Calculated properties

compound; system; functional; remark; ground-state QTAIM charge of Ta [e]; q_Bader(Ta) with the core hole (hole charge included) [e]
distorted cubic TaN(100) without adsorbates; "surface Ta atom (bonded to 5 N, and to C of the adsorbate; 0.4 Å below the adsorbate-free surface's top heavy atom; one of 2 alike) beside reacted CF3 (split into CF2 (on Ta) and F (on Ta)), at a coverage of 0.65/nm²"; r2SCAN on r2SCAN+rVV10 geometries; "the thin slab distorts; the surface is metastable, as it has a lower form; other products may be lower"; 1.82; 1.31
bare Ta(110); "surface Ta atom (bonded to 10 Ta, and to 2 O of the adsorbate; 0.1 Å above the adsorbate-free surface's top heavy atom) beside reacted O2 (split into 2 × O (on Ta)), coverage 0.81 per nm²"; r2SCAN on r2SCAN+rVV10 geometries; other products may be lower; 0.78; 0.11